Compound & Symmetry & Functional & Result \\
\hline
BiAu₁₀Ba & Pmmm, no. 47 & r²SCAN & intraband plasma frequency 3.86 eV; Fermi velocity vF (rms) 6.23 ×10⁵ m/s; ρ·λ 22.1 ×10⁻¹⁶ Ω m²; lowest free-carrier plasma energy 3.39 eV; maximum plasma energy ħω_p 4.65 eV; resistivity–mean free path product along the best axis 16.0 ×10⁻¹⁶ Ω m² \\
LaYCu2 & Amm2 & r²SCAN & average volume per atom 23.3 Å3/atom \\